Crystal & Case & Functional & Remark & Result \\
\hline
amorphous InZnO_x (In/Zn = 1/1) & O atom (bonded to 2 In and 2 Zn; 3.12 Å from the defect) at interstitial H (charge -1; as a hydroxyl; nearest metals In at 2.2 Å, Zn at 2.3 Å, Zn at 2.3 Å, Zn at 2.5 Å and Zn at 2.8 Å) & r²SCAN & such values missed their lab check; a learned potential made the glass; it may ionize in a larger cell; metals trap two of the electrons, and in HSE06 such forms are almost never as stable as charge +1 & quadrupole coupling C_Q of ¹⁷O 3.73 MHz; field-gradient asymmetry η 0.66 \\
amorphous mixed oxide of indium, gallium and zinc in the atomic proportions 1:3:2 & O atom (bonded to 2 Ga and 1 Zn at 1.85 to 1.93 Å), non-defective cell, melt-quench realization 8 & r2SCAN with semicore states & such values missed their lab check; a learned potential made the glass & quadrupole coupling C_Q of ¹⁷O 4.81 MHz \\